DFT results

the reactant complex of the gas-phase protolysis IrCl(CO)3 + (CH3)2NNH2 → Ir(CH3N(CH3)NH)(CO)3 + HCl, singlet | PBE0-D3(BJ)//ωB97X-D3(BJ) (remark: not checked against measurements) | H − H(separated reactants) at 298 K -39.2 kJ mol⁻¹
reactant complex of the gas-phase protolysis W((CH3)3CN)2(N(CH3)2)2 + N2H4 → W((CH3)3CN)2(N(CH3)2)(NH2NH) + HN(CH3)2, singlet | r²SCAN-D4//ωB97X-D3(BJ) (remark: not checked against measurements) | H − H(separated reactants) at 298 K -23.9 kJ mol⁻¹
intermediate of the gas-phase ligand exchange Cu(hfac)(cod) + AlH3 → CuH(cod) + AlH2(hfac), singlet, with both the old and the new bonds; cod: 1,5-cyclooctadiene, hfac: hexafluoroacetylacetonate | PW6B95-D3(BJ)//ωB97X-D3(BJ) (remark: not checked against measurements) | H − H(separated reactants) at 298 K -144.2 kJ mol⁻¹
intermediate of the gas-phase ligand exchange Ni(Me-amd)2 + BH3 → NiH(Me-amd) + BH2N(C(CH3)(NCH3))(CH3), singlet, with both the old and the new bonds; Me-amd: N,N'-dimethylacetamidinate | r²SCAN-D4//ωB97X-D3(BJ) (remark: not checked against measurements; spin-contaminated) | H − H(separated reactants) at 298 K -234.8 kJ mol⁻¹
exit-channel complex of the gas-phase In(CH3)3 + Si2Cl6 → In(SiCl3)(CH3)2 + SiCl3CH3 silylation, singlet | PBE0-D3(BJ)//ωB97X-D3(BJ) (remark: not checked against measurements) | H − H(separated reactants) at 298 K -110.1 kJ mol⁻¹
reactant complex of the gas-phase oxidative addition Rh(EtCp)(CO) + CH3OH → RhH(CH3O)(EtCp)(CO), singlet | PBE0-D3(BJ)//ωB97X-D3(BJ) (remark: not checked against measurements) | H − H(separated reactants) at 298 K -77.1 kJ mol⁻¹
post-reaction complex of the gas-phase silylation Ti(CH3CH(CH3)O)4 + SiH4 → Ti(CH3CH(CH3)O)3(SiH3) + CH3CH(CH3)OH, singlet | PW6B95-D3(BJ)//ωB97X-D3(BJ) (remark: not checked against measurements) | H − H(separated reactants) at 298 K 99.0 kJ mol⁻¹
post-reactive complex for TaCl5 + Ga(CH3)3 → Ta(CH3)Cl4 + Ga(CH3)2Cl (ligand exchange, gas phase), singlet | ωB97M-V//ωB97X-D3(BJ) (remark: not checked against measurements) | H − H(separated reactants) at 298 K -90.9 kJ mol⁻¹
product complex of the gas-phase protolysis Rh(hfac)(CO)2 + CH3CH(CH3)OH → Rh(CH3CH(CH3)O)(CO)2 + Hhfac, singlet; Hhfac: hexafluoroacetylacetone (enol), hfac: hexafluoroacetylacetonate | r²SCAN-D4//ωB97X-D3(BJ) (remark: not checked against measurements) | H − H(separated reactants) at 298 K 94.9 kJ mol⁻¹
reactant complex of the gas-phase reaction Ru(dmbd)(CO)2 + Si(CH3)(OSiH3)3 → Ru(Si(OSiH3)3)(dmbd)(CH3)(CO)2, singlet; second reactant: a molecular model of a methyl; surface modeled: a low-k organosilicate; dmbd: 2,3-dimethylbutadiene | ωB97M-V//ωB97X-D3(BJ) (remark: not checked against measurements) | H − H(separated reactants) at 298 K -130.0 kJ mol⁻¹
the product complex of the gas-phase protolysis MnCp2 + PH3 → Mn(PH2)Cp + CpH, sextet | PW6B95-D3(BJ)//ωB97X-D3(BJ) (remark: not checked against measurements; a ground state's spin is unsure) | H − H(separated reactants) at 298 K 42.5 kJ mol⁻¹
product complex of the gas-phase silylation Rh(Me-amd)(CO)2 + Si2H6 → Rh(SiH3)(CO)2 + SiH3N(C(CH3)(NCH3))(CH3), singlet; Me-amd: N,N'-dimethylacetamidinate | PW6B95-D3(BJ)//ωB97X-D3(BJ) (remark: not checked against measurements) | H − H(separated reactants) at 298 K -93.7 kJ mol⁻¹
pre-reaction complex of the gas-phase protolysis Ti(NH2)Cl3 + NH3 → Ti(NH2)2Cl2 + HCl, singlet | PW6B95-D3(BJ)//ωB97X-D3(BJ) (remark: not checked against measurements) | H − H(separated reactants) at 298 K -62.5 kJ mol⁻¹
pre-reaction complex of the gas-phase protolysis TaFI4 + HF → TaF2I3 + HI, singlet | r²SCAN-D4//ωB97X-D3(BJ) (remark: not checked against measurements) | H − H(separated reactants) at 298 K -25.1 kJ mol⁻¹
the reactant complex of the gas-phase protolysis AlH(CH3)2 + CH3SH → AlH(CH3S)(CH3) + CH4, singlet | ωB97M-V//ωB97X-D3(BJ) (remark: not checked against measurements) | H − H(separated reactants) at 298 K -59.3 kJ mol⁻¹
encounter complex Sb(N(CH3)2)3·O preceding the gas-phase abstraction that forms Sb(CH3NCH2)(N(CH3)2)2 + OH, triplet | r²SCAN-D4//ωB97X-D3(BJ) (remark: not checked against measurements) | H − H(separated reactants) at 298 K -211.2 kJ mol⁻¹
reactant complex of the gas-phase abstraction Mo(PhEt)2 + CH3 → Mo(cyclo[C(CHCH3)CHCHCHCHCH])(PhEt) + CH4, doublet; PhEt: ethylbenzene | ωB97M-V//ωB97X-D3(BJ) (remark: not checked against measurements) | H − H(separated reactants) at 298 K -5.9 kJ mol⁻¹
the product complex of the gas-phase ligand exchange Nb(CH3)3Cl2 + Zn(C2H5)2 → Nb(C2H5)(CH3)2Cl2 + Zn(C2H5)(CH3), singlet | PW6B95-D3(BJ)//ωB97X-D3(BJ) (remark: not checked against measurements) | H − H(separated reactants) at 298 K -36.8 kJ mol⁻¹
post-reactive complex for WH3Br2 + SiH4 → WH4Br + SiH3Br (ligand exchange, gas phase), doublet | PBE0-D3(BJ)//ωB97X-D3(BJ) (remark: not checked against measurements; strong spin-orbit coupling is left out) | H − H(separated reactants) at 298 K -30.0 kJ mol⁻¹
an intermediate of the gas-phase ligand exchange ScCl3 + Ga(CH3)3 → Sc(CH3)Cl2 + Ga(CH3)2Cl, singlet, with both the old and the new bonds | r²SCAN-D4//ωB97X-D3(BJ) (remark: not checked against measurements) | H − H(separated reactants) at 298 K -125.5 kJ mol⁻¹
reactant-side complex (gas-phase ligand exchange, Al(CH3)2Cl + SnCl4 → Al(CH3)Cl2 + Sn(CH3)Cl3), singlet | ωB97M-V//ωB97X-D3(BJ) (remark: not checked against measurements) | H − H(separated reactants) at 298 K -37.1 kJ mol⁻¹
product complex of the gas-phase ligand exchange Ru(acac)2(CO)2 + BH3 → RuH(acac)(CO)2 + BH2OC(CH3)(CHC(CH3)(O)), singlet; acac: acetylacetonate | PW6B95-D3(BJ)//ωB97X-D3(BJ) (ωB97X-V for some structures) (remark: not checked against measurements) | H − H(separated reactants) at 298 K -185.8 kJ mol⁻¹
reactant complex of the gas-phase insertion SiH(N(CH3)2)3 + SiCl2 → CH3N(CH3)Si(N(CH3)2)(SiHCl2)N(CH3)CH3, singlet | PBE0-D3(BJ)//ωB97X-D3(BJ) (remark: not checked against measurements) | H − H(separated reactants) at 298 K -89.9 kJ mol⁻¹
post-reactive complex for InF3 + TiCl4 → InClF2 + TiCl3F (ligand exchange, gas phase), singlet | PW6B95-D3(BJ)//ωB97X-D3(BJ) (remark: not checked against measurements) | H − H(separated reactants) at 298 K -207.8 kJ mol⁻¹